We ran r2SCAN+rVV10 on rhombohedral Cs₄I₈K₃Rb (No. 166) and found that its electron occupation of the 5p subshell per iodine atom is 5.8 and its iodine 5p band centre (filled states only, valence band top at zero) is -0.44 eV. We ran r2SCAN+rVV10 on C$_2$H$_{10}$Cl$_2$N$_2$O (P2$_1$/c) and found that its electron occupation of the 2p subshell per carbon atom is 2.8, its carbon 2p band centre (filled states only, valence band top at zero) is -5.06 eV, its electron occupation of the 1s subshell per hydrogen atom is 0.5, its hydrogen 1s band centre (filled states only, valence band top at zero) is -6.07 eV, its electron occupation of the 2p subshell per oxygen atom is 4.8 and its oxygen 2p band centre (filled states only, valence band top at zero) is -3.66 eV. We ran r2SCAN meta-GGA on KEuVO4 (Cmcm) and found that its electron occupation of the 3d subshell per vanadium atom is 3.0, its vanadium 3d band centre (filled states only, valence band top at zero) is -6.29 eV, its electron occupation of the 2p subshell per oxygen atom is 4.8 and its oxygen 2p band centre (filled states only, valence band top at zero) is -5.33 eV. When Mg$_2$MoB$_6$ (P6/mmm) is calculated with r2SCAN meta-GGA, the electron occupation of the 4d subshell per molybdenum atom is 5.1, the E$_F$-referenced center of mass of the occupied Mo 4d partial DOS is -3.41 eV, the electron occupation of the 2p subshell per boron atom is 2.8 and the E$_F$-referenced center of mass of the occupied B 2p partial DOS is -4.63 eV.